According to DFT (PBE), TlCa2I5 (Cc) has a magnetization M of 0.00 μ_B/atom.
According to DFT (r2SCAN), Hf3MgRe2 (P4/mmm, no. 123) has a magnetization M of 0.00 μ_B/atom.
According to DFT (r2SCAN), Al5Mo (R-3c, no. 167) has a ρ_calc of 4.22 g/cm³, a formation energy ΔE_cp relative to the most competing phases of 8 meV/atom, an E_coh per atom of 4.19 eV/atom and a DOS at the Fermi level of 0.23 per eV per atom. Experiment gives Al5Mo (phase not stated) a density of 3.981 g/cm³ (X-ray).
According to r²SCAN+U, Mn5O8V (Cm, no. 8) has a ρ_calc of 4.76 g/cm³ and a DOS at the Fermi level of 0.168 per eV per atom.
At the hybrid DFT (HSE06) level, IrLuO6Te (P312, no. 149) shows a formation energy from the elements of -1.70 eV/atom.
At the DFT (r2SCAN) level, Cr2Li3O12Os3 (R3, no. 146) shows a magnetization M of 0.15 μ_B/atom.
At the DFT (PBE) level, D03 Mn3Si shows a computed band gap of 0.00 eV. Experiment gives it a band gap of 0 eV (metallic, no gap).
According to DFT (r2SCAN), Cs2AuF5 (C2/m) has a volume per atom of 21.3 Å^3/atom.